First-principles data

| Formula | Theory | Remark | Adatom adsorption energy, E_ads = E(slab+atom) − E(slab) − E(atom) [eV] |
|---|---|---|---|
| single cobalt adatom on Ru(0001) whose surface layer is a quarter Ti | PBEsol | the same calculation in r2SCAN+rVV10 missed its lab check on metal adatoms; the added element's arrangement is assumed | -5.101 |
| single osmium atom on the (111) face of copper | r2SCAN+rVV10 | this method missed its lab check on metal adatoms | -3.885 |
| single Si adatom on one-layer MoSe2 | r2SCAN+rVV10 | not checked against measurements; functionals disagree on its spin | -1.348 |
| a single V adatom on Rh(100) | r2SCAN+rVV10 | this method missed its lab check on metal adatoms; the program warned about an electronic state | -5.569 |